DFT results

| Compound | Symmetry | Case | Functional | Result |
|---|---|---|---|---|
| BaZnAl2 | R-3m | - | PET-MAD-S 1.6 (machine-learned potential) | cell volume per atom 25.9 Å3/atom |
| MgPdF4(010) surface | Cmmm | 13.3 Å slab | MS0 | density of states N(E) averaged over approximately EF ± 0.2 eV 0.347 states/eV per atom |
| Al5Se8 | F-43m | - | GGA-PBEsol | cell volume per atom 21.5 Å3/atom |
| CaMg5P4(11-20) surface | P-3m1 | 6.3 Å slab | HSE06 hybrid DFT | computed band gap 1.64 eV |